DFT results

When S on N's site next to Zr on Al's site in wurtzite AlN (P63mc) (charge -1, spin 1/2, about C1 symmetry, nucleus: Al with 4 N at 1.86 to 1.96 Å, 2.68 Å from the atom with the most spin) is calculated with PBEsol on HSE06 geometries (remark: the ground state is unsure), the ²⁷Al quadrupolar coupling constant is -2.67 MHz and the net spin within the atom's Voronoi cell is 0.041 electrons.

When the complex formed by a F dopant on an O site and a N dopant on an O site in theta-Al2O3 (charge +1, spin 1/2, on the O site with 3 Al at a mean 1.83 Å and the O site with 3 Al at a mean 1.79 Å, about C1 symmetry, nucleus: Al with 3 O at 1.75 to 1.79 Å and 1 N at 1.83 Å, 1.83 Å from the atom with the most spin) is calculated with PBEsol on HSE06 geometries, the ²⁷Al quadrupolar coupling constant is 5.24 MHz and the net spin within the atom's Voronoi cell is 0.005 electrons.

We ran PBEsol on HSE06 geometries on the complex formed by an Al dopant on an In site and an Al dopant on an In site in c-In2O3 (charge +1, spin 1/2, on the In site with 6 O at a mean 2.18 Å and the In site with 6 O at a mean 2.19 Å, about C1 symmetry, nucleus: Al with 6 O at 1.88 to 2.13 Å, part of the defect, 1.88 Å from the atom with the most spin) and found that its ²⁷Al quadrupolar coupling constant is -6.88 MHz and its net spin within the atom's Voronoi cell is -0.008 electrons.